Calculated properties

Calculations on Na2Mg5Sn3 (space group I4/mmm) (+2.25% biaxial strain in the (001) plane) with GGA-PBEsol yield a density of states within about 0.2 eV of the Fermi energy of 0.310 states/eV per atom, an energy relative to the unstrained structure of 1.824 meV atom⁻¹ and a mean in-plane stress σ∥ (positive = tensile) of 0.482 GPa.
With PBE+U, we obtain for Gd₂AlGe₆ (space group C2/m) an enthalpy of formation of -0.4 eV per atom.
Calculations on Ge₅SnN₈ (space group I-4) with GGA-PBEsol yield a density ρ of 5.939 g/cm^3, an average nearest-neighbor distance of 1.855 Å, a lattice parameter a of 6.902 Å, a lattice parameter c of 6.972 Å and a Sn-site bond length averaged over the 4 nearest neighbours of 2.003 Å.
Calculations on HfZr₂TiO₈ (space group Cm) ([100] axis strained uniaxially by +2.25%) with PET-OMat-S+D3(BJ) (machine-learned potential) yield an energy relative to the unstrained structure of 2.078 meV atom⁻¹ and an applied uniaxial stress (σ > 0 for tension) of 2.184 GPa.
Calculations on Hf₂ZrGeO₈ (space group R3m) with r²SCAN yield an enthalpy of formation of -3.0 eV per atom.
Calculations on InAlP2 (space group P3m1) (+1% biaxial strain in the (11-20) plane) with PET-MAD-S 1.6 (machine-learned potential) yield an energy relative to the unstrained structure of 2.115 meV atom⁻¹ and a mean in-plane stress σ∥ (positive = tensile) of 1.435 GPa.
Calculations on WMo5C6 (space group Amm2) (-1.5% uniaxial strain along [001], other dimensions held) with GGA-PBEsol yield an average nearest-neighbor distance of 2.169 Å, a distance from molybdenum to the closest atom in its first coordination shell of 2.167 Å and a longest Mo bond length in the first coordination shell of 2.180 Å.
Calculations on zinc-blende GaBi (space group F-43m) (-3% biaxial strain in the (110) plane) with RPBE (remark: without LO-TO splitting) yield a top zone-centre optical mode of 181 1/cm.
Calculations on GaAl₆As₇ (space group I-4m2) with PET-OMat-S+D3(BJ) (machine-learned potential) (remark: without LO-TO splitting) yield a top zone-centre optical mode of 397 1/cm.
When Na3Sb (P63/mmc) is measured, the band gap is 1.1 eV (hexagonal, Na3As type, n-type). Calculations on hexagonal trisodium antimonide (space group P6₃/mmc) with GW (G0W0 from PBE) yield a calculated Eg (direct) of 1.018 eV.
Calculations on InGa2Sb3 (space group P3m1) with PW91 (remark: doubtful: it includes the strain energy of another functional's geometry) yield an enthalpy of formation of -0.1 eV per atom.
Calculations on SnGe₂Si₃N₈ (space group Pm) with GGA-PBE yield a conduction-band effective mass of 0.37 m_e.
With SevenNet-l3i5 (machine-learned potential), we obtain for Fe₃CoB₄ (space group Pm) (remark: without LO-TO splitting) a top zone-centre optical mode of 628 1/cm.
With SevenNet-l3i5 (machine-learned potential), we obtain for Ga₃B₂N₅ (space group I-4m2) an atomic volume of 9 Å^3/atom.
With GGA-PBEsol, we obtain for ZrGeSiN₄ (space group Pm) (remark: doubtful) a directional harmonic mean hole mass ⟨1/mh*⟩⁻¹ of 1.536 m_e.
With GGA-PBE, we obtain for α-sodium metaaluminate ([1-100] axis strained uniaxially by +1%) (remark: doubtful) a directional harmonic mean hole mass ⟨1/mh*⟩⁻¹ of 2.356 m_e.
Calculations on CdCuW2O8 (space group P2) with GGA-PBEsol yield a density ρ of 7.957 g/cm^3, an average nearest-neighbor distance of 1.889 Å, a lattice parameter a of 4.802 Å, a lattice parameter b of 5.876 Å, a lattice parameter c of 4.972 Å and a β (conventional cell) of 92.22 deg.
With MACE-MPA-0 (machine-learned potential), we obtain for ScInO₃ (space group R-3) (under biaxial strain of -1% in the (0001) plane) an energy relative to the unstrained structure of 2.541 meV atom⁻¹ and a mean in-plane stress σ∥ (positive = tensile) of -3.042 GPa.
With GGA-PBE, we obtain for RuIrCo₂ (space group P4/mmm) (using the TaIrCo₂ cell parameters) a magnetization M of 0.5 Bohr magnetons per atom.
Calculations on GeSi₆C₇ (space group R3m) (at a pressure of 3 GPa) with vdW-DF-cx yield a density of states within about 0.4 eV of the Fermi energy of 0.204 states/eV per atom.
With GGA-PBEsol, we obtain for AuSn₃ (space group Pm-3m) (remark: without LO-TO splitting) a top zone-centre optical mode of 130 1/cm.
With GGA-PBEsol, we obtain for Cd₆S₄SeTe (space group P3m1) an enthalpy of formation of -0.6 eV per atom.
With GGA-PBEsol, we obtain for WCrN₂ (space group P3m1) (remark: doubtful: it includes the strain energy of another functional's geometry) an enthalpy of formation of -0.4 eV per atom.
With rev-vdW-DF2, we obtain for ZrTaNb2N4 (space group P3m1) a calculated energy band gap of 0.0 eV.